Simulation summary

tetragonal CdZnGe2P4 in I-4, no. 82 (gap: HSE06, wavelength: 589, thickness: 500) was studied in r2SCAN+rVV10, where its calculated Kane energy at the minimum direct band gap equals 3.44 eV. rhombohedral Sc3AlO6 in R-3, no. 148 was studied in r2SCAN meta-GGA, where its calculated Kane energy at the minimum direct band gap equals 0.00 eV. tetragonal CuAlGeSe4 in I-4, no. 82 was studied in r2SCAN+rVV10, where its calculated Kane energy at the minimum direct band gap equals 4.30 eV. CaSb2Te4 in R-3m was studied in r2SCAN meta-GGA, where its calculated Kane energy at the minimum direct band gap equals 0.53 eV. cubic CdZn7Se8 in F-43m, no. 216 was studied in r2SCAN meta-GGA, where its calculated Kane energy at the minimum direct band gap equals 11.51 eV. Mg2ZnTe3 in Cc (gap: HSE06, wavelength: 440, thickness: 500) was studied in r2SCAN meta-GGA, where its calculated Kane energy at the minimum direct band gap equals 12.68 eV. GdInO3 in P63cm was studied in r2SCAN meta-GGA, where its calculated Kane energy at the minimum direct band gap equals 0.00 eV. half-Heusler ZrNiSn was studied in r2SCAN+rVV10, where its calculated Kane energy at the minimum direct band gap equals 1.30 eV. monoclinic Ag2CdSnTe3S in Cm, no. 8 was studied in r2SCAN+rVV10, where its calculated Kane energy at the minimum direct band gap equals 1.54 eV. AgPS in Pnma (gap: HSE06, wavelength: 589, thickness: 500) was studied in r2SCAN meta-GGA, where its calculated Kane energy at the minimum direct band gap equals 0.00 eV. Within r2SCAN meta-GGA, tetragonal Ga2TeS2 in I41md, no. 109 is found to have a calculated Kane energy at the minimum direct band gap of 0.50 eV. Within r2SCAN+rVV10, AgMgInSe3 in Cm is found to have a calculated Kane energy at the minimum direct band gap of 1.38 eV.